First-principles data

Q: What does r2SCAN+rVV10 give for an unsupported 4-cation-layer Hf₀.₅Zr₀.₅O₂ (001) slab cleaved from the tetragonal P42/nmc phase (Miller indices referred to a 3.6 × 3.6 × 5.2 Å cell, alternating Hf and Zr planes, 2 O each replaced by 2 F per surface per 26 Å² cell) (remark: not checked against measurements; the film left that phase as it relaxed, and what it became depends on the search)?
A: The area-normalized excess energy ΔE/2A (average of both faces, relative to the crystal and free HF and H₂O at 0 K) is -1.319 J m⁻², the E_rel w.r.t. bulk monoclinic P21/c, HF(g) and H₂O(g) at 0 K is -432.9 meV per cation, the substitution energy per O replaced with 2 F, relative to the clean slab, with HF as reactant and H₂O as by-product (negative if exothermic) is -2.401 eV and the absolute difference in E_vac between the top and bottom surfaces is 0.00 eV.

Q: What does r2SCAN on r2SCAN+rVV10 geometries give for a slab model of the orthorhombic Pca21 ZrO₂ (001) surface (free-standing, 6 cation layers) (27 Å² surface cell with 2 F⁻ attached to the positive face and F on 2 of the negative face's O sites, polar along [001], faces identified by polarization as cut) (remark: not checked against measurements; the film left that phase as it relaxed, and what it became depends on the search)?
A: The area-normalized excess energy ΔE/2A (average of both faces, relative to the crystal and free HF and H₂O at 0 K) is -0.273 J m⁻², the E_rel w.r.t. bulk monoclinic P21/c, HF(g) and H₂O(g) at 0 K is -26.0 meV per cation and the vacuum level on the side the polarization points toward minus that on the opposite side is 0.00 eV.